Computed values

- indium nitride (InN) (#216), -1.5% biaxial strain parallel to (001): r2SCAN meta-GGA total energy per atom referenced to zero strain 3.292 meV/atom, mean in-plane stress (negative in compression) -2.165 GPa
- ZrNb<sub>3</sub>C<sub>4</sub> (zirconium niobium carbide) (#166), +1% biaxial strain parallel to (0001): CHGNet 0.3.0 (machine-learned potential) total energy per atom referenced to zero strain 2.781 meV/atom, mean in-plane stress (negative in compression) 3.648 GPa
- TaNbMo2 (Pmmm), +4.5% shear strain between [010] and [001]: PET-OMat-S (machine-learned potential) total energy per atom referenced to zero strain 9.126 meV/atom, shearing stress 3.933 GPa
- L12 TaCo<sub>3</sub> (#221), -3% biaxial strain parallel to (111): GGA-PBEsol (remark: doubtful) total energy per atom referenced to zero strain 42.70 meV/atom
- ordered AlP<sub>0.2</sub>As<sub>0.8</sub> (#82), biaxially strained by -4.5% in the (001) plane, cell otherwise fixed: PET-OMat-S+D3(BJ) (machine-learned potential) total energy per atom referenced to zero strain 52.38 meV/atom, mean in-plane stress (negative in compression) -9.204 GPa
- Ag6TeSe5 (P3m1), -1.5% biaxial strain in the (0001) plane: MACE-MPA-0 (machine-learned potential) total energy per atom referenced to zero strain 1.876 meV/atom, mean in-plane stress (negative in compression) -0.760 GPa
- ordered Hf<sub>0.75</sub>Zr<sub>0.25</sub>O<sub>2</sub> (#111), under uniaxial strain of -1% in the [001] direction: DFT-LDA total energy per atom referenced to zero strain 1.318 meV/atom, longitudinal stress in uniaxial tension (+) or compression (−) -3.637 GPa
- K2NiF4-type Ca2SiO4 (I4/mmm), -1% biaxial strain in the (110) plane: r2SCAN meta-GGA total energy per atom referenced to zero strain 3.129 meV/atom, mean in-plane stress (negative in compression) -4.370 GPa
- GaAl<sub>5</sub>P<sub>3</sub>As<sub>3</sub> (#156), +2% biaxial strain parallel to (0001): PET-OMat-S (machine-learned potential) total energy per atom referenced to zero strain 8.767 meV/atom, mean in-plane stress (negative in compression) 3.082 GPa
- Zr<sub>2</sub>MoN<sub>3</sub> (zirconium molybdenum nitride) (#164), -2% biaxial strain parallel to (0001): PET-OMAD-S (machine-learned potential) total energy per atom referenced to zero strain 9.981 meV/atom, mean in-plane stress (negative in compression) -6.027 GPa
- ZrTiO4 (Cmmm), +0.8% biaxial strain in the (100) plane: GGA-PBEsol total energy per atom referenced to zero strain 2.128 meV/atom, mean in-plane stress (negative in compression) 4.023 GPa
- ZrPtS4 (P2/m), -4.5% uniaxial strain along [010], other dimensions held: PBE+D3(BJ) total energy per atom referenced to zero strain 22.06 meV/atom, longitudinal stress in uniaxial tension (+) or compression (−) -8.070 GPa
- intermetallic ScCd<sub>4</sub> (#87), under uniaxial strain of -1% in the [001] direction: MACE-MPA-0 (machine-learned potential) total energy per atom referenced to zero strain 0.261 meV/atom, longitudinal stress in uniaxial tension (+) or compression (−) -0.373 GPa
- LaGa2 (P6/mmm), -1.5% biaxial strain in the (0001) plane: PET-OMat-S (machine-learned potential) total energy per atom referenced to zero strain 4.830 meV/atom, mean in-plane stress (negative in compression) -2.312 GPa
- intermetallic PdNiSn<sub>2</sub> (#26), under uniaxial strain of +3% in the [010] direction: PET-OMat-S (machine-learned potential) total energy per atom referenced to zero strain 1.967 meV/atom, longitudinal stress in uniaxial tension (+) or compression (−) 0.926 GPa
- Sn<sub>2</sub>PbSi<sub>5</sub> (tin lead silicide) (#35), +2% biaxial strain parallel to (001): GFN1-xTB (tight binding) total energy per atom referenced to zero strain 6.039 meV/atom, mean in-plane stress (negative in compression) 1.883 GPa
- ordered CdS<sub>0.5</sub>Te<sub>0.5</sub> (#156), biaxially strained by +4.5% in the (0001) plane, cell otherwise fixed: Stillinger-Weber (force field) total energy per atom referenced to zero strain 40.84 meV/atom, mean in-plane stress (negative in compression) 4.688 GPa
- ordered Li<sub>3</sub>P<sub>0.5</sub>As<sub>0.5</sub> (#187), +4.5% biaxial strain parallel to (10-10): PET-MAD-S 1.6 (machine-learned potential) total energy per atom referenced to zero strain 17.35 meV/atom, mean in-plane stress (negative in compression) 3.643 GPa
- ordered W<sub>0.5</sub>Mo<sub>0.5</sub>Co<sub>3</sub> (#187), under uniaxial strain of -2% in the [11-20] direction: MACE-MPA-0 (machine-learned potential) total energy per atom referenced to zero strain 5.893 meV/atom, longitudinal stress in uniaxial tension (+) or compression (−) -8.309 GPa
- CuPt-ordered In<sub>0.5</sub>Ga<sub>0.5</sub>Sb, +1.5% biaxial strain parallel to (0001): PET-OMat-S (machine-learned potential) total energy per atom referenced to zero strain 3.851 meV/atom, mean in-plane stress (negative in compression) 1.192 GPa
- Ta2O5 (Pmm2), -0.8% biaxial strain in the (001) plane: SevenNet-l3i5 (machine-learned potential) (remark: doubtful) total energy per atom referenced to zero strain 1.890 meV/atom, mean in-plane stress (negative in compression) -2.645 GPa
- Hf2MoN3 (P-3m1), +2.4% biaxial strain in the (0001) plane: PET-OMAD-S (machine-learned potential) total energy per atom referenced to zero strain 18.78 meV/atom, mean in-plane stress (negative in compression) 10.90 GPa
- intermetallic Ag<sub>3</sub>CuAl<sub>8</sub> (#21), +0.8% biaxial strain parallel to (001): PET-OMAD-S (machine-learned potential) total energy per atom referenced to zero strain 0.727 meV/atom, mean in-plane stress (negative in compression) 0.860 GPa
- Sc2InGaO6 (R3), +3% uniaxial strain along [1-100]: GGA-PBEsol total energy per atom referenced to zero strain 6.253 meV/atom, longitudinal stress in uniaxial tension (+) or compression (−) 5.851 GPa